Ir1 Ni1 Pd1 Ta1 in No. 119 was studied in optB86b-vdW, where its enthalpy of formation equals -0.45 eV/atom.
Within SOGGA11, Fe6 In1 Pb5 in No. 44 is found to have an enthalpy of formation of 0.11 eV/atom.
As2 In4 P1 Sb1 in No. 111 was studied in r2SCAN, where its enthalpy of formation equals -0.32 eV/atom.
Within MS-B86bl, BaAlSiN3 in P21 is found to have an enthalpy of formation of -1.11 eV/atom.
Ca1 Cd1 H1 P1 in No. 166 was studied in SOGGA11, where its enthalpy of formation equals -0.57 eV/atom.
TaNbO2Br4I2 in Cm was studied in r²SCAN+D3(BJ), where its enthalpy of formation equals -1.65 eV/atom.
ordered Hf0.25Zr0.75Zn in No. 229 was studied in PBEsol, where its enthalpy of formation equals -0.28 eV/atom.
Within optB88-vdW, Hf4 Pd1 Pt1 in No. 123 (remark: doubtful: it includes the strain energy of another functional's geometry) is found to have an enthalpy of formation of -0.68 eV/atom.